[DFT-r2SCAN] wurtzite AlN in P63mc, C on N's site next to Y on Al's site, charge +3 (remark: such values missed their lab check, which had only other elements; an unsure alignment): Al 2p XPS binding energy shift from the pristine host (initial-state approximation, one atom 2.3 Å away from the defect center) = 1.20 eV, Al 2p XPS binding energy shift from the pristine host (initial-state approximation, one atom 2.5 Å away from the defect center) = 1.80 eV, Al 2p XPS binding energy shift from the pristine host (initial-state approximation, one atom 2.7 Å away from the defect center) = 2.10 eV, Al 2p XPS binding energy shift from the pristine host (initial-state approximation, one atom 3.4 Å away from the defect center) = 1.66 eV, Al 2p XPS binding energy shift from the pristine host (initial-state approximation, one atom 3.8 Å away from the defect center) = 1.59 eV, Al 2p XPS binding energy shift from the pristine host (initial-state approximation, one atom 5.2 Å away from the defect center) = 1.83 eV
[DFT-r2SCAN] rhombohedral AlLaO3 in R-3c, F_O-V_La complex, in the q = -2 charge state (remark: such values missed their lab check, which had only other elements): average change in aluminum 2p binding energy from its perfect-crystal value for 2 atoms 2.4 Å from the defect center (initial-state approximation) = 0.10 eV, average change in lanthanum 3d binding energy from its perfect-crystal value for 2 atoms 3.0 Å from the defect center (initial-state approximation) = -0.16 eV